In$_{2}$GaAlO$_{6}$ (Cm) (-3.6% biaxial strain in the (100) plane, other dimensions held) was studied in LDA (remark: doubtful), where its directionally averaged hole effective mass (harmonic mean) equals 1.587 m_e.
WMoS$_{2}$Se$_{2}$ (P$\bar{6}$m2) (-0.5% uniaxial strain along [1-100]) was studied in LDA, where its directionally averaged hole effective mass (harmonic mean) equals 0.726 m_e, its strain-induced change in total energy equals 0.306 meV per atom and its uniaxial stress σ (positive in tension) equals -1.093 GPa.
magnesium metatitanate (C2/m) (+3% biaxial strain in the (001) plane) was studied in rSCAN, where its directionally averaged hole effective mass (harmonic mean) equals 2.953 m_e.
AgLiTa2O6 (Cmmm) (at 3 GPa) was studied in RPBE, where its directionally averaged hole effective mass (harmonic mean) equals 0.895 m_e.
ScInN2 (Pmmm) was studied in r2SCAN (remark: doubtful), where its directionally averaged hole effective mass (harmonic mean) equals 0.555 m_e.
Within r2SCAN+D3(BJ), InNbS$_{4}$ (I$\bar{4}$) is found to have a directionally averaged hole effective mass (harmonic mean) of 0.989 m_e.
Within PBE, Al$_{4}$P$_{3}$As (P$\bar{4}$m2) is found to have a directionally averaged hole effective mass (harmonic mean) of 0.336 m_e, a G$_{VRH}$ of 45.25 GPa, a Hill-averaged Young's modulus of 113.9 GPa, a C11 of 148.2 GPa and a C12 of 30.68 GPa.
Cu2GaAlO4 (P-3m1) (on the lattice of Cu2InAlO4) was studied in rSCAN (remark: doubtful), where its directionally averaged hole effective mass (harmonic mean) equals 4.025 m_e.
Within PBE, LaPO4 (Cmcm) (remark: doubtful) is found to have a directionally averaged hole effective mass (harmonic mean) of 1.716 m_e.
Within PBE, Sr$_{4}$SSe$_{3}$ (R$\bar{3}$m) (-1% uniaxial strain along [11-20]) is found to have a directionally averaged hole effective mass (harmonic mean) of 0.462 m_e, a strain-induced change in total energy of 0.645 meV per atom and a uniaxial stress σ (positive in tension) of -0.638 GPa.
Within optB88-vdW, Lu$_{2}$Pb$_{2}$O$_{7}$ (C2/m) (remark: doubtful) is found to have a directionally averaged hole effective mass (harmonic mean) of 3.490 m_e.
Within PBE+U, MoTiLi$_{2}$O$_{6}$ (R$\bar{3}$) is found to have a directionally averaged hole effective mass (harmonic mean) of 1.743 m_e.
Within r2SCAN, ScBAlN$_{3}$ (P3m1) (remark: doubtful) is found to have a directionally averaged hole effective mass (harmonic mean) of 0.690 m_e.
Within WC, SnPtS4 (P3m1) (+1.6% biaxial strain in the (0001) plane, other dimensions held) (remark: doubtful) is found to have a directionally averaged hole effective mass (harmonic mean) of 1.148 m_e.
InGaAl2Sb4 (P1) (P1 order with 54% unlike pairs) was studied in r2SCAN, where its directionally averaged hole effective mass (harmonic mean) equals 0.129 m_e and its energy difference ΔE with respect to the Cm arrangement having 46% dissimilar-atom pairs equals 1.539 meV per atom.
WTeO$_{6}$ (P4cc) was studied in PBEsol (remark: doubtful: the gap is so narrow that the bands may be inverted), where its directionally averaged hole effective mass (harmonic mean) equals 1.670 m_e.
GeSiO4 (Fmmm) (at 12 GPa) was studied in LDA (remark: doubtful), where its directionally averaged hole effective mass (harmonic mean) equals 1.898 m_e.
SiGe (Amm2) was studied in PBE, where its directionally averaged hole effective mass (harmonic mean) equals 0.141 m_e.
Zn2HfSnN4 (Pc) (-0.75% uniaxial strain along [010]) was studied in PBE (remark: doubtful), where its directionally averaged hole effective mass (harmonic mean) equals 0.496 m_e.
Within PBEsol, InGa$_{2}$N$_{3}$ (Imm2) (at 1 GPa) is found to have a directionally averaged hole effective mass (harmonic mean) of 0.229 m_e, a G$_{VRH}$ of 83.66 GPa, a Hill-averaged Young's modulus of 216.0 GPa, a Poisson's ratio ν$_{H}$ in the Hill approximation of 0.291 and a polycrystalline P-wave velocity of 6.588 km s⁻¹.
Within PBEsol, Ge2Si (Imma) (+0.75% shear strain between [001] and [100]) is found to have a directionally averaged hole effective mass (harmonic mean) of 0.112 m_e, a strain-induced change in total energy of 0.253 meV per atom and a shear component of the stress tensor of 0.496 GPa.
Cs2NaLaCl6 (P4/mmm) (at 2 GPa) was studied in PBEsol (remark: doubtful), where its directionally averaged hole effective mass (harmonic mean) equals 3.991 m_e.
AlYO3 (P3m1) was studied in MS2, where its directionally averaged hole effective mass (harmonic mean) equals 1.326 m_e.
A sheet of gallium(II) telluride was studied in PBE, where its directionally averaged hole effective mass (harmonic mean) equals 0.323 m_e.